Computed values

formula  space group  system  functional  remark  result
Ge(100)-(2×1), with one OH and one H on each dimer, and every OH on the same side of the row  -  band of the Ge-O stretch of OH bonded to Ge (4 modes per cell) at the reacting site before the step O-H* + SiMe3(NMe2) → O-SiMe3* + HNMe2, 1.3 nm² cell  PBEsol  not checked against measurements; rough, from few k-points  infrared intensity (per cell, summed over both in-plane directions) 140 km/mol
hydrogen at the Σ3 (111)[1-10] symmetric tilt grain boundary in fcc aluminum  -  area per solute atom of 0.83 nm²  r2SCAN  this method missed its lab check  segregation energy from an interstitial site in bulk Al (negative if bound) (most stable site) -0.03 eV
a single Zn adatom on Au(100)  -  -  r2SCAN+rVV10  -  distance to the nearest Au atom (at the easiest hop's saddle) 2.48 Å; height above the clean surface's outermost atom (at the easiest hop's saddle) 1.95 Å; Bader charge (at the easiest hop's saddle) 0.38 e; magnitude of its Hirshfeld spin moment (at the easiest hop's saddle) 0.00 μB
HfZrO4  Pc  Au on Hf's site, net spin 1 μB at charge -4 and 0 μB at charge -5, in a metastable form at charge -4  HISS  one charge is never the lowest (negative U); it has rearranged away from the named sites; an unsure charge correction; such values missed their lab check  emission width at 0 K (electron capture at charge -4) 0.48 eV
transition state of the gas-phase oxidative addition Ir(acac)(CO)2 + GeH4 → IrH(GeH3)(acac)(CO)2  -  singlet path; acac: acetylacetonate  ωB97X-D3(BJ)  -  Ge-H distance (breaking bond) 1.71 Å; Ge-H Mayer bond order (breaking bond) 0.64; Ir-Ge distance (forming bond) 2.74 Å; Ir-Ge Mayer bond order (forming bond) 0.31; Ir-H distance (forming bond) 1.73 Å; Ir-H Mayer bond order (forming bond) 0.35
clean copper (110) surface  -  ordered monolayer of the carboxylic acid C11H5F17O2 (R-COOH → RCOO* + ½ H2, R = 1H,1H,2H,2H-perfluorodecyl), surface density 3.72 molecules per nm², 2 in each cell  rev-vdW-DF2  this kind of calculation missed its lab check; such tilts were far too large  mean tilt of the tails from the surface normal 25.5 degrees
amorphous Ga-Zn mixed oxide with a molar Ga-to-Zn ratio of 2:1  -  O atom (bonded to 2 Ga and 1 Zn; 3.63 Å from the defect) at an O vacancy (charge 0; the missing O was bonded to 2 Ga and 1 Zn; nearest metals Ga at 1.5 Å, Ga at 1.7 Å, Zn at 2.6 Å, Zn at 3.2 Å and Ga at 3.6 Å)  LAK on r2SCAN geometries  such values missed their lab check; a learned potential made the glass  quadrupole coupling C_Q of ¹⁷O 5.29 MHz
amorphous Ga-Zn mixed oxide with a molar Ga-to-Zn ratio of 1:2  -  Zn atom (neighbours O at 1.93, 1.98 and 2.02 Å; H at 1.69 Å; nearest metal Zn at 2.86 Å; 1.69 Å from the defect) at an O vacancy holding one H (charge 0; as H on metal; the missing O was bonded to 1 Ga and 2 Zn; nearest metals Zn at 1.2 Å, Ga at 1.7 Å, Zn at 2.5 Å, Zn at 3.3 Å and Ga at 3.4 Å)  LAK on r2SCAN geometries  not checked against measurements; a learned potential made the glass; it may ionize in a larger cell; the isotropic part lacks core polarization; this form is never the stable one in HSE06  isotropic ⁶⁷Zn hyperfine coupling 74.1 MHz; principal ⁶⁷Zn hyperfine value (smallest in size) 66.6 MHz; principal ⁶⁷Zn hyperfine value (middle in size) 68.8 MHz; principal ⁶⁷Zn hyperfine value (largest in size) 86.8 MHz